{"formula": "PtCo2", "sg": "Pnma, No. 62", "xc": "DFT-LDA", "density of states within about 0.4 eV of the Fermi level [states/eV per atom]": 1.214, "spin polarisation near the Fermi level [%]": -46.87, "largest spin moment on one atom [μB]": 1.700}